First-principles data

nickel silicide (NiSi2) (Fm-3m), vacancy-mediated Ca diffusion, substitutional on the Si site, paired with V_Si by DFT (r2SCAN) (remark: not checked against measurements; activation energies built on it missed their lab check) → migration energy for three-dimensional diffusion 2.08 eV, maximum saddle-point energy of the dopant-moving jumps, with the lowest dopant–vacancy pair as zero 2.08 eV
TaN (P-6m2), Ir migration by the vacancy mechanism, on N's site, paired with a vacancy of N by PBEsol on r2SCAN geometries (remark: not checked against measurements; activation energies built on it missed their lab check) → activation energy for migration within the (001) plane 3.71 eV, upper bound on the barrier to 3D long-range migration, E_m 4.37 eV, maximum saddle-point energy of the dopant-moving jumps, with the lowest dopant–vacancy pair as zero 3.71 eV
niobium nitride (Nb4N3) (I4/mmm), diffusion of interstitial Ni by HSE06 on r2SCAN geometries (remark: not checked against measurements; a lower path may be missing; a hybrid on so coarse a k-mesh is unreliable in a metal) → activation energy for migration within the (001) plane 3.54 eV
titanium silicide (TiSi2) (Cmcm), vacancy-mediated Li diffusion, replacing silicon, paired with a silicon vacancy, with a < c < b by DFT (r2SCAN) (remark: not checked against measurements; activation energies built on it missed their lab check) → migration energy along [100] 0.81 eV, in-plane (010) migration barrier, upper bound 0.85 eV, upper bound on the barrier to 3D long-range migration, E_m 1.89 eV, maximum saddle-point energy of the dopant-moving jumps, with the lowest dopant–vacancy pair as zero 0.30 eV